Calculated properties

We ran r²SCAN on H at the Σ5 [001] symmetric tilt grain boundary with (210) boundary plane in fcc Cu (interstitial solute, areal density 1.17 nm⁻²) and found that its minimum H-Cu internuclear distance is 1.82 Å, its H solute Bader net charge is -0.29 e and its expansion normal to the boundary relative to the clean boundary is 0.03 Å.